DFT results

* BaCu2SiSe4 [I222], -0.8% uniaxial strain along [100]: HSE06 volume per atom 25.4 Å^3/atom
* Al3Ga4NAs6 [No. 160]: r²SCAN volume per atom 21.2 Å^3/atom
* Ni2AuIn [P4/mmm], +1.5% biaxial strain in the (100) plane: PBEsol volume per atom 14.3 Å^3/atom
* Tl2LaAcTe3Se [No. 12], under biaxial strain of +1% in the (001) plane: r²SCAN volume per atom 38.6 Å^3/atom
* Rh5Cu intermetallic [No. 164]: PBEsol volume per atom 13.2 Å^3/atom
* CuPtPTe2 [No. 36], under biaxial strain of -2% in the (100) plane: r²SCAN volume per atom 21.1 Å^3/atom
* InGa6P7 [I-4m2]: GFN1-xTB (tight binding) volume per atom 22.8 Å^3/atom
* CuTlTe2 [I-42d]: r²SCAN volume per atom 31.4 Å^3/atom